cubic diamond (carbon), Ru_{C}, charge -1, spin 1/2, about C3v symmetry, nucleus: C with 4 C at 1.52 to 1.55 Å, 4.03 Å from the atom with the most spin, mean of 3 alike by HSE06 => principal ¹³C hyperfine coupling constant of smallest magnitude 16.6 MHz, ¹³C hyperfine tensor eigenvalue with the second-largest absolute value 16.7 MHz, largest-magnitude principal value of the ¹³C hyperfine tensor 20.2 MHz, core polarisation term of the ¹³C isotropic HFCC -0.82 MHz
4H-carborundum (space group P6₃mc, #186), C_{Si}-Cᵢ complex, 4H polytype, charge +1, spin 1/2, on the quasi-cubic site of Si, about Cs symmetry, nucleus: C with 3 C at 1.40 to 1.47 Å, part of the defect, 1.4 Å from the atom with the most spin by HSE06 => principal ¹³C hyperfine coupling constant of smallest magnitude -20.2 MHz, ¹³C hyperfine tensor eigenvalue with the second-largest absolute value -21.2 MHz, largest-magnitude principal value of the ¹³C hyperfine tensor -25.0 MHz, core polarisation term of the ¹³C isotropic HFCC 2.39 MHz